| crystal | symmetry | system | theory | calculated electronic band gap [eV] | expt. |
|---|---|---|---|---|---|
| CS<sub>2</sub> | R-3c | - | B3PW91 | 4.24 | - |
| HgPbS<sub>2</sub> | P-3m1 | - | DFT (LDA) | 0.00 | - |
| Pb<sub>3</sub>Ge<sub>2</sub>Sn | P3m1 | - | HSE12 | 0.00 | - |
| GePtO<sub>4</sub> | I4<sub>1</sub>md | - | DFT (LDA) | 0.77 | - |
| V<sub>4</sub>Ta | I4/m | - | DFT (r2SCAN) | 0.00 | - |
| Ga<sub>3</sub>AlPAsSb<sub>2</sub> | Pm | - | r²SCAN+D4 | 0.48 | - |
| CdZn3Se2Te2 | Pm | -3.6% biaxial strain in the (010) plane | hybrid DFT (HSE06) | 1.48 | - |
| AlAgTe<sub>2</sub> | P-4m2 | - | hybrid DFT (HSE06) | 1.43 | AlAgTe2 (chalcopyrite, I-42d): band gap = 2.2 eV |
| Sn2S3Te | P-3m1 | -0.5% biaxial strain in the (0001) plane | DFT (LDA) | 0.32 | - |
| AlSc<sub>2</sub>N | P6<sub>3</sub>/mmc | - | DFT (LDA) | 0.00 | - |
| Sc3Ag2Zn | P4/mmm | - | hybrid DFT (HSE06) | 0.00 | - |
| TiHf<sub>2</sub>N<sub>2</sub> | R-3m | sheared by +1.12% between the [0001] and [1-100] axes | hybrid DFT (HSE06) | 0.00 | - |
| InIrOsTi | F-43m | - | PBEsol+DMFT | 0.00 | - |
| tetragonal WO3 | P4/ncc | +1.5% uniaxial strain along [110] | hybrid DFT (HSE06) | 1.75 | unstrained WO3 (phase not stated): band gap = 2.6 eV (direct) |
| Al<sub>2</sub>CuNiPt<sub>2</sub>Ti<sub>2</sub> | P-4m2 | at 10 gigapascals | hybrid DFT (HSE06) | 0.00 | - |
| GaAlBP3 | Imm2 | on the lattice of GaAlBAs3 | HSEsol | 1.67 | - |